DFT results

α-quartz SiO2 [P3221], Sc on Si's site, charge +1, spin 1, about C1 symmetry, nucleus: Sc with 5 O at 1.85 to 2.32 Å, part of the defect, 3.27 Å from the atom with the most spin | DD-PBE0 on HSE06 geometries (remark: not checked against measurements; a lower, rearranged state exists) | nuclear quadrupole coupling constant of ⁴⁵Sc 37.8 MHz
reaction Ru(CH3C(CH2)C(CH2)CH2)* → Ru* + CH3C(CH2)C(CH2)CH2* on Ru/Si-terminated CsCl-type RuSi(110) | harmonic transition-state theory on rev-vdW-DF2 (remark: this method missed its lab check on barriers; a much lower path may exist; DFT didn't follow the whole path) | log10 kf(200 °C) in s⁻¹ -16.3 | log10 kf(300 °C) in s⁻¹ -11.0 | log10 kf(400 °C) in s⁻¹ -7.3 | log₁₀(k_−1/s⁻¹), reverse step, per site with θ = 1 for each reacting adsorbate, T = 300 °C 0.8